Formula; Case; Functional; Remark; Layer-resolved density of states at E_F for cation layer 1 [per eV per cation]; Layer-resolved density of states at E_F for cation layer 2 [per eV per cation]; Layer-resolved density of states at E_F for cation layer 3 [per eV per cation]; Layer-resolved density of states at E_F for cation layer 4 [per eV per cation]; Layer-resolved density of states at E_F for cation layer 5 [per eV per cation]; Layer-resolved density of states at E_F for cation layer 6 [per eV per cation]
(001)-oriented tetragonal P4mm BaTiO₃ sandwiched between SrO-terminated SrRuO₃(001) (bottom) and Ag(001) (top), with the electrodes shorted; 17 cation planes thick, ending in TiO2, cubic perovskite SrRuO3 and fcc Ag strained to fit the film, abrupt single-domain model, polarized away from the top interface, reached by spontaneous reversal from the opposite polarity, planes counted from the interface that the polarization points away from; r²SCAN+rVV10; not checked against measurements; 0.067; 0.0024; 0.011; 0.00012; 0.0066; 6.9e-05
shorted thin-film capacitor of wurtzite-structured Ga₀.₆₇Sc₀.₃₃N(0001) with Hf-terminated HfN(111) as top and bottom electrodes; 8 cation planes thick, ordered alloy (minority cations in zigzag chains), epitaxially strained rock-salt HfN, single polar domain, cation planes indexed along the polarization direction; r²SCAN+rVV10; "not checked against measurements; an interface reacted"; 0.32; 0.036; 0.0041; 0.00066; 0.0017; 0.012
short-circuited W(110)/Hf₀.₅Zr₀.₅O₂(001)/W(110) capacitor with a polar Pca2_1 film; 8 cation planes thick, ordered alloy, bcc W strained to fit the film, abrupt single-domain model, polarization counted from cubic fluorite, with Ta in place of the metal of the electrode's first plane at its top interface, polarized toward the top interface, planes counted from the interface that the polarization points away from; r²SCAN+rVV10; not checked against measurements; 0.11; 0.0071; 0.00039; 3.3e-05; 8.7e-05; 0.0013